Simulation summary

Crystal & Space group & Case & Theory & Remark & Result \\
\hline
wurtzite gallium nitride & P6$_{3}$mc & Si-Li pair (Si$_\text{Ga}$–Li$_\text{Ga}$), charge 0, Cs symmetry, local vibrational mode: the 5th highest of 11, mostly of atoms other than the defect's Si and Li, in a phonon gap & r2SCAN meta-GGA & its lab check passed, but had no case like this & ²⁸Si→³⁰Si isotope shift of the harmonic frequency for the defect's Si atom -0.5 cm⁻¹; change in harmonic vibrational wavenumber on substituting ⁶Li for ⁷Li in the defect 1.7 cm⁻¹; harmonic wavenumber shift Δν for ¹⁵N-for-¹⁴N substitution at one nitrogen atom 1.73 Å from the defect's silicon -6.9 cm⁻¹ \\
4H-silicon carbide & - & vacancy-P pair (V$_\text{Si}$–P$_\text{Si}$), 4H polytype, charge -2, C1 but nearly Cs symmetry, local vibrational mode: the highest of 3 found about its light atoms, mainly a stretch of C-P & r2SCAN meta-GGA & - & ¹²C→¹³C isotope shift of the harmonic frequency for one C atom 1.69 Å from the defect's P -26.9 cm⁻¹ \\